Computed values

Within r2SCAN+rVV10, a (0001)-oriented surface of tin(IV) sulfide in R-3m is found to have a surface formation energy of 0.13 J/m2.

Within r2SCAN+rVV10, the (120) surface of PbP2N4 in Pna21 (remark: perhaps lowered by a distortion) is found to have a surface formation energy of 1.40 J/m2.

Within DFT (PBEsol), Ni3BeSi2 in P-3m1 is found to have a B0 of 208 GPa.

A neutral missing antimony atom (V_Sb) in GeSbTe3 in R3m was studied in r2SCAN+rVV10, where its change in total supercell magnetisation on introducing a vacancy equals 0.00 Bohr magnetons.